Computed values

Cu (Fm-3m), solute Mo on the (111) surface, unreconstructed, with the B step (close-packed, with a triangular microfacet), on the vicinal (332) surface with terraces 11.7 Å wide, one Mo per 7.6 Å of step, with Mo in place of a step-edge Cu atom by PBEsol (remark: converged only to about 0.04 eV) -> work function change relative to the clean surface -0.04 eV
ruthenium metal (P6<sub>3</sub>/mmc), atomic fluorine adsorbed on the (0001) surface, unreconstructed, with the A step (close-packed, with a square microfacet), on the vicinal (01-19) surface with terraces 10.5 Å wide on average, between A and B steps in turn, one F per 8.1 Å of step, with F in the terrace's middle, in an hcp hollow, bonded to 3 Ru of the terrace by PBEsol (remark: converged only to about 0.04 eV) -> work function change relative to the clean surface 0.06 eV